compound; space group; system; method; result
K3Mn2O8; R-3m; neutral O vacancy (2-fold site), 26-atom cell; LDA; "DOS within ~0.4 eV of E_F 0.532 states/eV per atom; electron spin polarization in an energy window around E_F 46.80 %; total magnetization of the cell 3.953 Bohr magnetons; highest spin moment of any atom 2.006 Bohr magnetons"
Al₄Cu₂Fe; I4/mmm; copper-site cobalt, Co doping level: 25%; r²SCAN; "DOS within ~0.4 eV of E_F 0.398 states/eV per atom; electron spin polarization in an energy window around E_F -35.90 %; total magnetization of the cell 4.013 Bohr magnetons; highest spin moment of any atom 1.735 Bohr magnetons"
Co₆BSn₂; Fm3̄m; -; GGA-PBEsol; "DOS within ~0.4 eV of E_F 1.141 states/eV per atom; electron spin polarization in an energy window around E_F -5.49 %; polycrystalline shear modulus in the Voigt-Reuss-Hill approximation 107.9 GPa; VRH Young's modulus 274.4 GPa; c11 324.3 GPa; c12 138.9 GPa"
Au₂VNb₂; I4/mmm; vanadium-site titanium, 1 out of 5; HSE06; DOS within ~0.4 eV of E_F 0.546 states/eV per atom